- Pd5Al3 (space group Pbam), cadmium substituting for palladium (next to 6 Al and 7 Pd), 10% Cd-doped: r2SCAN+rVV10 N(E) within ~0.4 eV of EF 0.338 states/eV per atom
- SrHfP2O8 (space group C2/m), neutral oxygen self-interstitial, 36 atoms per supercell: r²SCAN theoretical widest band gap in the vicinity of the Fermi level 4.535 eV, theoretical energy of the lowest unoccupied state relative to the highest occupied state 4.535 eV
- Sr3Fe2CoO9 (space group P-3m1), Ca substituting for Sr (site 2 of 2), 1 in 9: r²SCAN cell parameter a 5.377 Å, unit cell dimension c 6.585 Å, avg. dopant–NN distance (12 neighbors) 2.659 Å, volumetric strain based on volume per atom -0.625 %
- AlPSiS (space group P3m1), two-dimensional (2D) nanosheet, 1 layer thick: r2SCAN+D3(BJ) cleavage energy 0.28 J/m²